1. MgZn2O3 [P3m1], (10-10) in-plane biaxial strain of +1.5%, no out-of-plane cell relaxation: PBEsol CBM effective mass 0.21 m_e
2. MgZnO2 [R3m], (10-10) biaxial strain, ε = -2.25%: r²SCAN CBM effective mass 0.28 m_e
3. SnGeSi2O8 [Cmm2], (100) in-plane biaxial strain of +1.6%, no out-of-plane cell relaxation: PBEsol CBM effective mass 0.28 m_e
4. SnZnO2 [C2/m]: r²SCAN CBM effective mass 0.20 m_e
5. GaB5As6 [Pmm2]: LDA CBM effective mass 0.29 m_e
6. ScH2F [P4/mmm]: AM05 CBM effective mass 1.00 m_e
7. Ag2HgSiTe4 [I-42m]: r²SCAN (remark: doubtful: the gap is so narrow that the bands may be inverted) CBM effective mass 0.04 m_e
8. strontium indium sulfide [Cccm]: PBE CBM effective mass 0.27 m_e
9. AsPSeTe2 [R3m]: PBE+D3(BJ) (remark: doubtful: the gap is so narrow that the bands may be inverted) CBM effective mass 0.07 m_e
10. Si2O3H2 [R-3], [0001] axis strained uniaxially by +1.2%: rev-vdW-DF2 CBM effective mass 1.35 m_e
11. LaAlS3 [I-4m2]: PBE CBM effective mass 0.47 m_e
12. B6N5P [Cm]: LDA CBM effective mass 0.44 m_e
13. Sc2Ge2Te5 [P-3m1]: GLLB-SC CBM effective mass 0.49 m_e
14. Mg2ZnO3 [P-3m1]: PBEsol CBM effective mass 0.31 m_e
15. Y2HfZrO7 [Cm], in the unit cell of Y2HfGeO7: PW91 CBM effective mass 0.51 m_e
16. HZO [P-4m2]: SCAN CBM effective mass 0.88 m_e
17. Y2Sc4InN7 [R3m], (11-20) in-plane biaxial strain of +3%, no out-of-plane cell relaxation: PBE (remark: doubtful) CBM effective mass 0.32 m_e
18. Cd5SeTe4 [Imm2]: PBEsol CBM effective mass 0.05 m_e
19. paraelectric LiNbO3 [R-3c], at 4.5 GPa: PBEsol CBM effective mass 0.60 m_e
20. β-gallium selenide [P63/mmc], (0001) biaxial strain, ε = +1.2%: PBE+D3(BJ) CBM effective mass 0.09 m_e; vs measured: unstrained GaSe (hexagonal, P63/mmc): electron mass = 1.6 m_e (along c)
21. GeSi4C5 [I-4], [110] axis strained uniaxially by -1%: PBEsol CBM effective mass 0.30 m_e
22. La2ReO5 [P4/n]: PBE CBM effective mass 1.09 m_e
23. Sr2HfZrO6 [P4/m], in the unit cell of Sr2HfTiO6: PBEsol CBM effective mass 0.48 m_e
24. Sr3PbF8 [Pm-3m]: PBE CBM effective mass 1.09 m_e
25. CsAuF2 [R-3m]: LDA (remark: doubtful: it relaxed to a cell whose proportions differ from the given one's by over 8%) CBM effective mass 0.47 m_e
26. AgAu3O2 [R-3m]: TPSS CBM effective mass 0.80 m_e
27. GeBi2Te4 [R3m]: r2SCAN+rVV10 (remark: doubtful) CBM effective mass 0.15 m_e
28. CsAgO [I4/mmm]: LDA CBM effective mass 0.39 m_e
29. Pb2HfZrO6 [P4/mmm]: PBEsol (remark: doubtful) CBM effective mass 0.26 m_e
30. In3Ga2N5 [C2/m]: PBEsol (remark: doubtful: the gap is so narrow that the bands may be inverted) CBM effective mass 0.22 m_e
31. HgBeS2 [P3m1]: revPBE CBM effective mass 0.16 m_e
32. GaAlSb2 [P3m1], [11-20] axis strained uniaxially by +1.5%: PBE+D3 CBM effective mass 0.04 m_e